tetragonal Pd3In2 (I4/mmm, no. 139), at the lattice parameters of Pd3Al2 / vdW-DF-C09 / electronic density of states near the Fermi level (within about 0.2 eV) 0.314 states/eV per atom
orthorhombic La3P2Se (Immm, no. 71) / PBEsol / electronic density of states near the Fermi level (within about 0.2 eV) 0.303 states/eV per atom / Voigt–Reuss–Hill shear modulus 45.13 GPa / Hill Young's modulus EH 113.8 GPa / Voigt-Reuss-Hill Poisson ratio ν_VRH 0.260 / longitudinal wave velocity of the polycrystalline aggregate 4.925 km/s / transverse elastic wave velocity in the polycrystal 2.804 km/s
HfCdZn4 (P4/mmm) / HSE12 / electronic density of states near the Fermi level (within about 0.2 eV) 0.186 states/eV per atom
tetragonal Ta3Cr (P4/mmm, no. 123) / optPBE-vdW / electronic density of states near the Fermi level (within about 0.2 eV) 1.293 states/eV per atom / average Fermi velocity 4.179 10⁵ m/s
tetragonal Ti4As5 (I4/m, no. 87) / r2SCAN / electronic density of states near the Fermi level (within about 0.2 eV) 0.385 states/eV per atom
rhombohedral Mo2Si3C5 (R3m, no. 160), +2% isotropic strain within the (0001) plane / r2SCAN+SOC / electronic density of states near the Fermi level (within about 0.2 eV) 0.333 states/eV per atom / E_strain 12.34 meV atom⁻¹ / average in-plane normal stress (+ tensile, − compressive) 8.613 GPa
trigonal YZrSnC (P-3m1, no. 164) / HSEsol / electronic density of states near the Fermi level (within about 0.2 eV) 0.317 states/eV per atom
trigonal Au2CrO2 (P-3m1, no. 164), (0001) plane strained biaxially by +1%, remaining dimensions unchanged / HSE06 (remark: doubtful) / electronic density of states near the Fermi level (within about 0.2 eV) 0.238 states/eV per atom